Calculated properties

scandium nickel aluminum silicide (ScNi2Al2Si) (Cmmm), spin polarisation off by r²SCAN → cell volume per atom 14 Å³/atom
bismuth platinum sulfide (Bi2Pt3S6) (P-3m1) by r2SCAN+rVV10 → cell volume per atom 22 Å³/atom
bismuth iron oxide (BiFe3O6) (Pna21) by r2SCAN+U+rVV10 → net magnetic moment μ 0.0 μ_B/atom
MnO2 (Pbcn) by r2SCAN+U → mass per unit volume 5.29 g/cm3; vs experiment: MnO2 (nsutite (γ-MnO2)): density = 4.86 g/cm³ (calculated from cell; natural, about 6-7% Mn2+ with OH, X-ray)
zinc osmium oxide (ZnOs2O6) (P42/mnm) by r²SCAN → theoretical bandgap energy 0.2 eV
ordered Ba0.25Sr1.75TiTcO6(1 1 1) slab (Pmmm) by r²SCAN → surface energy σ 1.6 J/m²
gallium ruthenium oxide (GaRuO4) (P-421m) by r²SCAN → largest atomic magnetic moment 1.40 Bohr magnetons, magnetisation μ0M 0.00 T, energy gain of the FM state over the most stable alternative spin configuration -146 meV per magnetic atom
strontium cadmium oxide (SrCd2O3) (C2/m) by HSE → theoretical bandgap energy 2.3 eV